Computed values

Crystal	System	Functional	Remark	Result
a-InGaO (In:Ga = 2:1)	O atom (bonded to 2 In and 1 Ga; 3.50 Å from the defect) at an O vacancy holding two H (charge 0; as two H on metals; the missing O was bonded to 4 In; nearest metals In at 2.2 Å, In at 2.2 Å, In at 2.3 Å, In at 2.4 Å and Ga at 3.7 Å)	DFT (r2SCAN)	such values missed their lab check; a learned potential made the glass	quadrupole coupling C_Q of ¹⁷O 5.61 MHz; field-gradient asymmetry η 0.43
a-In–Ga–Zn–O with cation ratio In:Ga:Zn = 2:1:3	O atom (bonded to 1 In and 3 Zn; 3.17 Å from the defect) at an O vacancy holding two H (charge 0; as two H on metals; the missing O was bonded to 3 In and 1 Zn; nearest metals In at 2.0 Å, In at 2.1 Å, Zn at 2.5 Å, In at 2.6 Å and Zn at 3.2 Å)	LAK on r2SCAN geometries	such values missed their lab check; a learned potential made the glass	quadrupole coupling C_Q of ¹⁷O -2.54 MHz
a-InGaO (In:Ga = 1:5)	O atom (bonded to 3 Ga at 1.83 to 1.96 Å), undefected host, quenched structure no. 6	HSE06 on r2SCAN geometries	such values missed their lab check; a learned potential made the glass	quadrupole coupling C_Q of ¹⁷O 6.39 MHz
amorphous InGaZnO4	O atom (bonded to 1 In, 1 Ga and 1 Zn; 2.95 Å from the defect) at an O vacancy holding one H (charge -1; as H on metal; the missing O was bonded to 1 In, 2 Ga and 1 Zn; nearest metals Zn at 1.9 Å, Ga at 1.9 Å, In at 2.5 Å, Ga at 2.9 Å and Ga at 3.1 Å)	DFT (r2SCAN)	such values missed their lab check; a learned potential made the glass; it may ionize in a larger cell; metals trap two of the electrons, and in HSE06 such forms are almost never as stable as charge +1; includes a lasting rearrangement of the glass	quadrupole coupling C_Q of ¹⁷O 5.24 MHz; field-gradient asymmetry η 0.33